| formula | space group | system | theory | remark | energy of substitution [eV] |
|---|---|---|---|---|---|
| hexagonal Ni3TiGe2 | #194 | germanium-site silicon, site fraction 1/12 | HSE06 | doubtful: it includes the strain energy of another functional's geometry | -0.52 |
| cubic V4NbTi | #216 | niobium-site tantalum, site fraction 1/4 | HSE06 | - | -0.24 |
| trigonal Cu3CsS2 | #164 | sulfur-site selenium, site fraction 1/12 | HSE06 | - | 0.22 |
| monoclinic Hg4CdTe5 | #8 | mercury-site aluminum (site 2 of 2), site fraction 1/12 | optB86b-vdW | doubtful: it includes the strain energy of another functional's geometry | -0.37 |
| tetragonal Ag8Ni | #139 | silver-site platinum (next to 10 Ag and 2 Ni), site fraction 1/24 | GGA-PBEsol | - | -0.13 |
| Co3NiSi8 | P4/mmm | Mn substituting for Co (site 1 of 2), 1 in 12 | MS-B86bl | doubtful: it includes the strain energy of another functional's geometry | 1.64 |
| Al4B2As3Sb3 | Cm | Bi substituting for Sb (site 2 of 3), 1 in 9 | HSE06 | doubtful: it includes the strain energy of another functional's geometry | 0.78 |
| monoclinic ZrSe3 | #11 | selenium-site iridium (site 3 of 3), site fraction 1/24 | rVV10 | - | 3.45 |
| trigonal Al4Ga4Te3Se5 | #156 | selenium-site phosphorus (site 2 of 5), site fraction 1/20 | MACE-MPA-0+D3(BJ) (machine-learned potential) | - | 1.07 |
| rhombohedral Mn3CrMg2S8 | #166 | sulfur-site phosphorus (next to 1 Mg and 3 Mn), site fraction 1/16 | r²SCAN | - | 1.43 |
| RbBeCl3 | C2/m | F substituting for Cl (4-fold site), 1 in 18 | r²SCAN | - | -2.08 |
| L12 Pt3Ti | #221 | titanium-site tungsten, site fraction 1/8 | GGA-PBEsol | - | 3.37 |
| orthorhombic WNbTa2Se8 | #25 | selenium-site nitrogen (next to 1 Ta and 2 W), site fraction 1/16 | r²SCAN | doubtful: it includes the strain energy of another functional's geometry | 1.02 |
| tetragonal AuSr2 | #140 | gold-site zinc, site fraction 1/8 | PET-OMat-S (machine-learned potential) | - | 1.39 |
| tetragonal MnTiO4 | #119 | manganese-site vanadium, site fraction 1/5 | HSE06 | doubtful: it includes the strain energy of another functional's geometry | -3.03 |
| cubic PtMoHf2 | #225 | platinum-site silver, site fraction 1/8 | GGA-PBEsol | - | 2.44 |
| Ca2SnO4 | Pbam | C substituting for O (5-fold site), 1 in 32 | MS2 | doubtful: it includes the strain energy of another functional's geometry | 8.83 |
| triclinic Al3GaIn2As6 | #1 | gallium-site thallium, site fraction 1/4 | BEEF-vdW | doubtful: it includes the strain energy of another functional's geometry | 1.14 |
| sulphotsumoite (Bi3Te2S) | - | bismuth-site gold (next to 3 S), site fraction 1/18 | OFR2 | doubtful: it includes the strain energy of another functional's geometry | 1.54 |
| monoclinic Zn3Hg4Se2Te5 | #8 | mercury-site lithium (site 3 of 4), site fraction 1/12 | SG4 | doubtful: it includes the strain energy of another functional's geometry | -1.04 |
| Hf2ZrSnSe8 | P2/m | As substituting for Se (site 3 of 4), 1 in 16 | rev-vdW-DF2 | - | 1.46 |
| CrB4 | Immm | P substituting for B, 1 in 24 | r2SCAN-L | doubtful: it includes the strain energy of another functional's geometry | 1.75 |
| tetragonal BiAu5Mg | #123 | gold-site lithium (12-fold site), site fraction 1/20 | r²SCAN | - | -0.75 |
| BaScCuS3 | Cmcm | As substituting for S (6-fold site), 1 in 18 | PET-OMAD-S+D3(BJ) (machine-learned potential) | - | 2.60 |